Q: What does transition-state theory on ωB97M-V//r2SCAN+rVV10 give for bis(ethylbenzene)molybdenum adsorbed on a full inhibitor layer of (dimethylamino)trimethylsilane (bound by SiMe3(NMe2) + H* → SiC3H9* + C2H7N; 2.8 per nm²), less one molecule per cell, on amorphous SiO2 surface with an OH density of 4.1 nm⁻² (1.45 nm² supercell) (remark: not checked against measurements; one patch of a glass that a learned potential made; the slab has a lower form; with estimated vibrations)?
A: The Arrhenius activation energy of molecular desorption (250 °C) is 0.88 eV, the log10 of the rate constant of molecular desorption in s⁻¹ (150 °C) is 8.0, the log10 of the rate constant of molecular desorption in s⁻¹ (250 °C) is 10.0 and the log10 of the rate constant of molecular desorption in s⁻¹ (350 °C) is 11.3.

Q: What does PBEsol give for the band of the Ru-O stretch of O bonded to Mo and Ru (one mode per cell) at the reacting site after the step MoO2Cl2 → MoOCl2* + O* on pristine Ru(0001) (cell area 1.0 nm²) (remark: not checked against measurements; the product may have lower forms)?
A: The infrared intensity (per cell, field normal to the surface) is 3.9 km/mol.

Q: What does r2SCAN + transition-state theory with r2SCAN vibrations give for the Ni adatom on Ni/Si-terminated fluorite NiSi2(331) (most stable termination, unreconstructed) (remark: this method missed its lab check on pure metals' adatoms; which defect holds an off-stoichiometry is unsure; a lower path may exist; this ideal face wouldn't be stable in equilibrium)?
A: The log10 of the surface mass-transport diffusivity δD in cm³/s at 100 °C (across [-110], stoichiometric crystal) is -58.3, the log10 of the surface mass-transport diffusivity δD in cm³/s at 300 °C (across [-110], stoichiometric crystal) is -40.4 and the log10 of the surface mass-transport diffusivity δD in cm³/s at 400 °C (across [-110], stoichiometric crystal) is -35.4.

Task: estimate the RPBE ΔSCF on r2SCAN+rVV10 geometries result for a surface Al atom (bonded to 9 Al, and to Mo of the adsorbate; 0.3 Å below the adsorbate-free surface's top heavy atom) beside the adsorbed product of the step MoF6 → MoF5* + F* on bare Al(111) surface (surface coverage 0.91 nm⁻²) (remark: its lab check passed, but had no case like this; the product may have lower forms).
Answer: core-level Al 2p3/2 binding energy (from the Fermi level, calibrated to one measured line) 72.19 eV and core-level Al 2p3/2 binding-energy shift (relative to the substrate's own line) -0.46 eV

Q: What does HSE06 give for one absorbed water molecule (undissociated or split into a hydroxyl pair) in an amorphous oxide with cation ratio In:Ga:Zn = 2:1:2 (remark: a learned potential made the glass; not checked against measurements, and a related check on crystals missed)?
A: The standard deviation over sites beside voids of the energy as two hydroxyls less that as the whole molecule is 0.26 eV.

Task: estimate the r2SCAN result for polar orthorhombic (Pca21) Hf0.5Zr0.5O2 with Ti on 3.12% of the cation sites (stress-free, one quasi-random Zr16Hf15TiO64 cell) (remark: not checked against measurements).
Answer: mean optical permittivity 4.94

Task: estimate the rev-vdW-DF2 result for C2H4 adsorbed on Si-terminated Mo5Si3(110) (remark: this method missed its lab check on binding energies).
Answer: harmonic free energy of adsorption at 10 Pa (200 °C) -0.20 eV, harmonic free energy of adsorption at 10 Pa (300 °C) 0.04 eV and harmonic free energy of adsorption at 10 Pa (400 °C) 0.29 eV

Q: What does r2SCAN-D4//ωB97X-D3(BJ) give for the gas-phase ion-pair formation e⁻ + Fe(CO)3(SMe2) → Fe(CO)3⁻ + Me2S⁺ + e⁻ (remark: not checked against measurements; a ground state's spin is unsure)?
A: The thermochemical threshold energy at 0 K is 7.87 eV.

Q: What does r2SCAN ΔSCF on r2SCAN+rVV10 geometries give for a surface Si atom (bonded to 3 Si, and to N of the adsorbate; 0.3 Å below the adsorbate-free surface's top heavy atom; one of 2 alike) beside intact adsorbed Al(NMe2)3 on p(2×2) asymmetric-dimer reconstruction of clean Si(100) (surface coverage 0.85 nm⁻²) (remark: its lab check passed, but had no case like this)?
A: The core-level Si 2p3/2 binding energy (from the vacuum level of the adsorbate-free surface, calibrated to one measured line) is 104.83 eV, the core-level Si 2p3/2 binding-energy shift (relative to the substrate's own line) is 0.59 eV, the initial-state part of the Si 2p3/2 shift (relative to the substrate's own line) is 0.47 eV and the final-state (screening) part of the Si 2p3/2 shift (relative to the substrate's own line) is 0.12 eV.

Q: What does r2SCAN give for an O atom (neighbours Ga at 1.89 Å (which has 4 O), In at 2.29 Å (5 O), In at 2.34 Å (5 O), In at 2.36 Å (6 O)) in indium gallium oxide (amorphous, 3 In per 1 Ga) (defect-free quenched configuration #2) (remark: not checked against measurements; a learned potential made the glass)?
A: The initial-state O 1s binding-energy shift (relative to its element's mean in the defect-free film) is 0.17 eV.

Task: estimate the PBEsol result for Sn segregant at the coincidence interface between Mo(110) and β-Si3N4(0001) (1.05 nm² of interface per solute atom, surface cell ratio 15:2, relative rotation 19.5°, residual Si3N4 strain 3.6% / 1.5%) (remark: the same calculation in r2SCAN missed its lab check; an idealized interface, with no sites tried inside the Si3N4; the fracture surfaces are metastable; includes a transfer of charge that parted faces wouldn't have).
Answer: Rice-Wang change in the work of separation per solute atom (negative if embrittling) (solute on the Si3N4 fracture surface) -0.33 eV

Task: estimate the r2SCAN with a full core hole result for an O atom (neighbours Zn at 1.92 Å (which has 4 O), Zn at 1.95 Å (4 O), In at 2.16 Å (5 O), In at 2.60 Å (5 O)) in amorphous InGaZnO4 quenched at 270 K/ps (defect-free quenched model 4 in its rearranged, lower-energy state, convolved with a 1 eV broadening function, energy axis calibrated on the observed ZnO peak) (remark: such values missed their lab check; a learned potential made the glass).
Answer: onset of the O K-edge absorption (where the cross-section reaches 0.25 Mb) 531.43 eV, centroid of the O K-edge absorption (over 528 to 548 eV) 538.49 eV, peak energy of the O K-edge absorption (1st of 3 peaks) 533.5 eV, peak energy of the O K-edge absorption (2nd of 3 peaks) 537.3 eV and peak energy of the O K-edge absorption (3rd of 3 peaks) 545.5 eV

Q: What does ωB97M-V/SMD//B3LYP-D4 give for the aqueous cleavage of the Zn-O bond of Zn(OH)(H2O)2-OZn(OH)(H2O)2 (a cluster model of an oxide of In, Ga, Zn or Sn, such as IGZO or ITO) by H2PO4⁻ (3 further explicit waters, etchant at 1 mol/L, a path on which the metal first binds the new group) (remark: this method missed its lab check; the change with temperature is unreliable; the metal has fewer neighbors than in many solids, so may react far more easily than its film; the metal may hold too few waters; ωB97M-V's barriers on metals are below measured ones; forms with a further bridge, which can be much lower, were left out)?
A: The Gibbs energy barrier at 80 °C (largest rise from the reactants or any minimum reached first) is 29.6 kJ/mol, the log10 of the Eyring rate per bond in s⁻¹ (80 °C, 1 mol/L of etchant) is 8.5, the Gibbs energy barrier at 160 °C (largest rise from the reactants or any minimum reached first) is 31.3 kJ/mol and the log10 of the Eyring rate per bond in s⁻¹ (160 °C, 1 mol/L of etchant) is 9.2.

Q: What does HSE06 on r2SCAN geometries give for an O atom (bonded to 4 Zn at 1.92 to 2.10 Å) in indium zinc oxide (amorphous, 1 In per 5 Zn) (defect-free quenched configuration #2) (remark: such values missed their lab check; a learned potential made the glass)?
A: The quadrupole coupling C_Q of ¹⁷O is 0.80 MHz.

Q: What does RPBE//r2SCAN+rVV10 give for the reaction O-H* + AlMe3 → O-AlMe2* + CH4 (first ligand exchange) on hydroxylated monoclinic HfO2(001), with 7.6 bridging OH per nm² (1.06 nm² supercell) (remark: r2SCAN+rVV10 missed its lab check on barriers)?
A: The activation barrier (from the adsorbed state) is 0.29 eV, the transition-state energy (relative to the separated reactants) is 0.04 eV and the reverse barrier (from the adsorbed products) is 1.75 eV.

Q: What does harmonic transition-state theory on optB88-vdW//rev-vdW-DF2 give for the elementary step RhF3* + * → RhF2* + F* on Rh(111) (remark: the same calculation in rev-vdW-DF2 missed its lab check on barriers; the saddle is mainly another motion than the bond's breaking)?
A: The log10 of the forward rate constant in s⁻¹ (200 °C) is 7.8, the log10 of the forward rate constant in s⁻¹ (300 °C) is 8.6, the log10 of the forward rate constant in s⁻¹ (400 °C) is 9.2 and the log10 of the backward rate constant in s⁻¹ (300 °C, per site at unit coverages) is 7.8.

Task: estimate the HSE06 result for a complex of a vacant nitrogen site and a boron dopant on a silicon site in β-Si3N4 (P63/m, no. 176) (charge -1, spin 1/2, on the N site with 3 Si at a mean 1.73 Å, about Cs symmetry, nucleus: N with 3 Si at 1.71 to 1.78 Å, 1.78 Å from the atom with the most spin) (remark: this charge is never the stable one).
Answer: principal ¹⁴N hyperfine value (smallest in size) 16.0 MHz, principal ¹⁴N hyperfine value (middle in size) 16.2 MHz, principal ¹⁴N hyperfine value (largest in size) 19.2 MHz and core-polarization part of the isotropic ¹⁴N hyperfine coupling -0.61 MHz

Task: estimate the r2SCAN+rVV10 result for V_O point defect in a suspended BiOCl monolayer (remark: one charge is never the lowest in HSE06 (negative U); such values missed their lab check).
Answer: transition level above valence band (0/-1) 3.38 eV, transition level below conduction band (0/-1) -0.18 eV, transition level relative to the vacuum level (0/-1) -4.33 eV, transition level above valence band (-1/-2) 3.14 eV, transition level below conduction band (-1/-2) 0.06 eV and transition level relative to the vacuum level (-1/-2) -4.58 eV

Task: estimate the r2SCAN+rVV10 result for a surface O atom (bonded to Ir, and to C of the adsorbate; 0.9 Å above the adsorbate-free surface's top heavy atom) beside reacted hexafluorobutadiene (split into F (on Ir) and C4F5 (on Ir and O)) on Ir(111), with a quarter layer of O in fcc hollows (2×2) (coverage 0.98 per nm²) (remark: other products may be lower).
Answer: bond length O-Ir 2.14 Å and bond length O-C (to the adsorbate) 1.22 Å

Task: estimate the r2SCAN+rVV10//rev-vdW-DF2 result for the surface reaction WOCl4(ads) + SiI3(ads) → WOCl3(ads) + SiClI3(ads) on Si-terminated tetragonal WSi2(112) (remark: the same calculation in rev-vdW-DF2 missed its lab check; close to its periodic image, so may depend on the cell's size; the barrier may be far too high, as the path may not begin at the reactant's lowest pose; only an estimate, as no saddle converged; further bonds break past the saddle).
Answer: activation barrier from the separately adsorbed reactants 0.98 eV

Q: What does r2SCAN give for hcp Ru(11-20) under a thin melt-quenched RuO2 layer (layer of 41 atoms per nm², mean of 2 samples, 80 Å² surface cell) (remark: not checked against measurements; a learned potential made the layer)?
A: The fraction of reflected electrons that keep their in-plane wavevector is 0.45 and the fraction of electrons reflected into another band is 0.55.

Q: What does CCSD(T)//ωB97X-D3(BJ) give for the gas-phase dissociative electron attachment e⁻ + GeMeI → GeI⁻ + CH3 (remark: not checked against measurements)?
A: The thermochemical threshold energy at 0 K is 1.09 eV.

Task: estimate the scalar-relativistic ωB97M-V result for an isolated neutral Nb–Tc atom pair (lowest-lying state found, central collision (b = 0), energy in the centre-of-mass frame) (remark: not checked against measurements).
Answer: distance of closest approach (at 1000 eV) 0.670 Å and distance of closest approach (at 3000 eV) 0.4754 Å

Task: estimate the harmonic transition-state theory on RPBE//rev-vdW-DF2 result for the elementary step NHN* + * → N2* + H* on Cu(111) (remark: the saddle is mainly another motion than the bond's breaking).
Answer: log10 of the forward rate constant in s⁻¹ (200 °C) 10.3, log10 of the forward rate constant in s⁻¹ (300 °C) 10.9, log10 of the forward rate constant in s⁻¹ (400 °C) 11.4 and log10 of the backward rate constant in s⁻¹ (300 °C, per site at unit coverages) -8.8

Task: estimate the ωB97M-V/SMD//B3LYP-D4 result for the breaking of the Ge-Sn bond in a cluster model of GeSn, Ge(OH)3-SnH3, on reaction with OH⁻ in the aqueous phase (associative attack at 1 molar etchant, with 3 more water molecules included explicitly) (remark: this method missed its lab check).
Answer: Gibbs energy of the product complex relative to the separated reactants (25 °C) 14.3 kJ/mol

Q: What does HSE06 ΔSCF on r2SCAN geometries give for an In atom (neighbours O at 2.05, 2.11, 2.16 and 2.28 Å; H at 1.88 Å; nearest metal In at 3.10 Å; 1.88 Å from the defect) at an O vacancy holding one H (charge +1; as H on metal; the missing O was bonded to 4 In; nearest metals In at 2.2 Å, In at 2.2 Å, In at 2.4 Å, In at 2.6 Å and In at 3.6 Å) in amorphous In2O3 (a-In2O3) (remark: not checked against measurements; a learned potential made the glass; includes a lasting rearrangement of the glass; without the cell's charged background, about 0.2 eV higher per unit of positive charge)?
A: The core-level In 3d binding-energy shift (relative to its element's mean in the defect-free film) is 0.01 eV.

Task: estimate the ωB97M-V/SMD//B3LYP-D4 result for the HfO2 model cluster Hf(OH)3-OHf(OH)3 at the second transition state of its hafnium–oxygen bond scission by HBr in aqueous medium (3 further explicit waters, etchant at 1 mol/L, its parts already together, a path on which the metal first binds the new group; at this point: Hf-O breaks).
Answer: Hf-O Wiberg bond order (bond to the leaving group) 0.06, intrinsic atomic orbital charge on the central Hf 1.67 e and intrinsic atomic orbital charge on the leaving O -0.83 e

Task: estimate the optB88-vdW//rev-vdW-DF2 result for Al(N(CH3)2)F2 adsorbed on Al/Ni-terminated NiAl(110) (remark: the same calculation in rev-vdW-DF2 missed its lab check).
Answer: adsorption energy (negative if bound) -2.37 eV and formation energy (against Al(s), CH4(g), NH3(g), HF(g) and H2(g)) -3.70 eV

Task: estimate the ωB97M-V//ωB97X-D3(BJ) result for gaseous AlMe2⁻ (anion of: dimethylaluminium).
Answer: ground-state spin multiplicity 1

Task: estimate the rev-vdW-DF2 result for the reaction CH3N(CH)CH2CN(CH3)CH3* + O* → CH3N(C)CH2CN(CH3)CH3* + OH* on Ni(111) (remark: not checked against measurements).
Answer: reaction energy (each species adsorbed separately) -0.28 eV

Task: estimate the PBEsol result for wurtzite AlN with Mg on 16.7% of the cation sites and Hf on 16.7% of the cation sites ((0001) film at +1% biaxial strain, one quasi-random Al32Mg8Hf8N48 cell, single domain) (remark: not checked against measurements).
Answer: piezoelectric constant e33 2.84 C/m², piezoelectric constant e31 -0.68 C/m², piezoelectric constant e15 -0.23 C/m² and piezoelectric constant e31,f of a clamped film -2.54 C/m²

Q: What does ωB97M-V give for the gas-phase reaction Ag(OtBu) → Ag(OH) + Me2C=CH2 (remark: the program warned about an electronic state)?
A: The magnitude of the transition state's imaginary frequency is 1213 cm-1, the C-H distance in the transition state (breaking bond) is 1.606 Å, the O-C distance in the transition state (breaking bond) is 1.561 Å and the O-H distance in the transition state (forming bond) is 1.101 Å.